Q: What does PBEsol give for a Mo substitutional on Zr (MoZr) (site 1 of 2) in ordered Hf0.25Zr0.5Ti0.25N [P4mm] (1-in-8 replacement)?
A: The density of states within about 0.4 eV of the Fermi level is 0.361 states/eV per atom.

Task: estimate the r²SCAN-L result for a neutral In vacancy defect (VIn) in Pd3Au2In2 [R-3m] (28-atom supercell).
Answer: density of states within about 0.4 eV of the Fermi level 0.387 states/eV per atom

Q: What does HSE06 give for a F substitutional on N (FN) (next to 2 Hf and 4 Ti) in ordered Hf0.5Ti3.5CN [Pmm2] (1-in-6 replacement)?
A: The density of states within about 0.4 eV of the Fermi level is 0.390 states/eV per atom.

Q: What does HSEsol give for PtGe2 [Pnnm]?
A: The density of states within about 0.4 eV of the Fermi level is 0.297 states/eV per atom.